Calculations on the (11-20) surface of rhombohedral Al4C3 (space group R-3m) (6.7 Å film) with PBE+D3(BJ) (remark: doubtful: it includes the strain energy of another functional's geometry) yield a surface energy of 2.31 J/m2.

With DFT-PBEsol, we obtain for the (010) surface of ZrTiSi2 (space group Pmc21) (5.1 Å film) a work function of 3.98 eV.

Calculations on NbWS3Te (space group P3m1) with PBE+D3(BJ) (remark: doubtful) yield a density of states within about 0.4 eV of the Fermi level of 0.479 states/eV per atom.

With HSE03, we obtain for ZnSiO₃ (zinc metasilicate) (space group C2/m, no. 12) a computed band gap of 4.30 eV.

With r2SCAN+D3(BJ), we obtain for a free-standing 2D crystal of CuI (copper monoiodide) (space group P3m1, no. 156) (3 layers) a cleavage energy of 0.29 J/m2.

With DFT-PBEsol, we obtain for a (010)-oriented film of ordered Hf₀.₅Zr₀.₅O₂ (about 7 Å thick ({100} on the underlying tetragonal axes)) a lattice constant a of 3.569 Å, a lattice constant b of 10.31 Å, a mean distance to the nearest neighbour of 2.009 Å and a height between the outermost atoms of 5.694 Å.

Calculations on the (112̄0) surface plane of ordered Sc₀.₅Al₀.₅N (space group R3̄m, no. 166) (4.6 Å film) with SCAN yield an electron affinity of 3.32 eV.

Calculations on wurtzite CdO (space group P63mc) (under -1% of biaxial strain in the (0001) plane) with DFT-PBEsol yield a lattice constant a of 3.601 Å and a lattice constant c of 5.759 Å.

With DFT-r2SCAN, we obtain for a neutral vacancy on the Ge sublattice (next to 3 Ge and 1 Sn) in ordered Sn₀.₂₅Ge₀.₇₅ (space group P6₃mc, no. 186) (32-atom cell) (remark: doubtful: the moment doesn't fit the electron count, so bands are partly filled on this k-mesh) a net spin moment of the cell of 0.613 μB and a largest spin moment on one atom of 0.050 μB.

Calculations on a neutral vacancy on the Ba sublattice in BaPd₂As₂ (space group P2/m, no. 10) (30-atom cell, from the pure elements) with rSCAN (remark: doubtful: it includes the strain energy of another functional's geometry) yield a formation energy of 3.94 eV.

Calculations on the (001) surface plane of MgPb (space group Pmma, no. 51) (21.4 Å film) with DFT-PBE (remark: doubtful: it includes the strain energy of another functional's geometry) yield a surface energy of 0.36 J/m2.

Calculations on a Pb-for-Al substitution in ordered Ga₁.₅Al₀.₅NP (space group P3m1, no. 156) (1 in 4) with DFT (LDA) (remark: doubtful) yield a net spin moment of the cell of 0.303 μB and a largest spin moment on one atom of 0.042 μB.